We ran HSE06 on a neutral vacancy on the Cu sublattice (11-fold site) in Ni2Cu7 (P-62m) (27-atom cell) and found that its electronic DOS in a window of about ±0.4 eV centered on the Fermi energy is 0.317 states/eV per atom. We ran r2SCAN+SOC on Li substituting for Nb in A15 Nb3Si (Pm-3n) (1 in 24) and found that its electronic DOS in a window of about ±0.4 eV centered on the Fermi energy is 0.867 states/eV per atom.